{"formula": "Sn₂Si₃Ge₃", "sg": "Pm, monoclinic", "case": "+2% uniaxial deformation along [001], cell otherwise fixed", "xc": "DFT (PBEsol)", "remark": "without LO-TO splitting", "highest Γ-point phonon frequency [cm-1]": 374}
{"formula": "Ba₂SrPbS₄", "sg": "P2/m, monoclinic", "xc": "PET-MAD-S 1.6 (machine-learned potential)", "average volume per atom [Å3/atom]": 30.0}
{"formula": "Pd₃Ag", "sg": "Pm-3m, cubic", "xc": "r2SCAN meta-GGA", "N(E) within ~0.2 eV of EF [states/eV per atom]": 0.992}
{"formula": "Sr₂Zn", "sg": "I4/mmm, tetragonal", "xc": "DFT-LDA", "calculated band gap Eg [eV]": 0.00}
{"formula": "Mo3Cr", "sg": "Immm", "xc": "r2SCAN meta-GGA", "frequency of the lowest Γ-point optical mode (negative values denote imaginary frequencies) [cm-1]": 145.5}
{"formula": "Ge₅Si", "sg": "P3m1, trigonal", "xc": "GFN1-xTB (tight binding)", "average volume per atom [Å3/atom]": 23.9}
{"formula": "Mg₃Nb₂O₈", "sg": "C2/m, monoclinic", "xc": "r2SCAN meta-GGA", "remark": "without LO-TO splitting", "highest Γ-point phonon frequency [cm-1]": 853}
{"formula": "Zr₄RhIn", "sg": "P4/mmm, tetragonal", "xc": "r²SCAN+D3(BJ)", "E_f [eV per atom]": -0.46}
{"formula": "Ru3Zn", "sg": "I4/mmm", "xc": "HSE06 hybrid DFT", "average volume per atom [Å3/atom]": 13.3}
{"formula": "Ca₂NiAuIn₄", "sg": "Amm2, orthorhombic", "xc": "PBEsol+DMFT", "max. long-lived d moment (PM state) [μB]": 0.039, "largest instantaneous d-electron local moment [μB]": 0.946, "mass enhancement factor": 1.067}
{"formula": "LiCd₂AlSe₄", "sg": "I-4, tetragonal", "case": "2 GPa", "xc": "PET-OMat-S+D3(BJ) (machine-learned potential)", "average volume per atom [Å3/atom]": 24.2}
{"formula": "TaMoInC", "sg": "P-3m1", "xc": "DFT-LDA", "E_f [eV per atom]": -0.27}